Computed values

Crystal & Space group & Case & Theory & Result \\
\hline
WSnS₂Se₂ & #160 & under an applied pressure of 4.5 GPa & MS1 & calculated energy gap 0.00 eV \\
Fe₆CoRh & #115 & - & MACE-MPA-0 (machine-learned potential) & incompressibility 169 GPa \\
rhombohedral LaNiO₃ & - & - & LAK & density of states within about 0.2 eV of the Fermi energy 0.293 states/eV per atom \\
Sr₂Ga₂Bi & #65 & - & PBEsol & heat of formation -0.58 eV/atom \\